{"compound": "amorphous InGaZnO_x (In/Ga/Zn molar ratio 2/1/3)", "system": "Ga atom (bonded to 4 O; 2.63 Å from the defect) at interstitial H (charge -1; as a hydroxyl; nearest metals Ga at 2.3 Å, Zn at 2.6 Å, Ga at 2.6 Å, In at 2.8 Å and In at 2.8 Å)", "method": "r2SCAN meta-GGA", "remark": "not checked against measurements; a learned potential made the glass; metals trap two of the electrons, and in HSE06 such forms are almost never as stable as charge +1; includes a lasting rearrangement of the glass; without the cell's charged background, about 0.2 eV higher per unit of positive charge; with the core hole its sign may differ", "initial-state Ga 1s core-level binding energy shift relative to the Ga average in the defect-free film [eV]": 0.06, "initial-state gallium 1s core-electron binding energy minus that of the same atom without the defect [eV]": 0.22}